Simulation summary

crystal & system & theory & remark & overall barrier (largest rise from any state to a later one, desorption included) [eV] \\
\hline
aminated (001) surface of monoclinic HfO$_{2}$, with 3.8 bridging NH$_{2}$ and 3.8 bridging OH per nm² & etch step *Hf + *NH2 + HF(g) → *Hf-F + NH3(g) (HF turning NH2 into NH3), 1.06 nm² surface cell & RPBE//r2SCAN+rVV10 & not checked against measurements; a better way to the gas may need less; no saddle was found; the barrier from the intact adsorbed state is unknown; the surface is metastable, as it has a lower form & 0.34 \\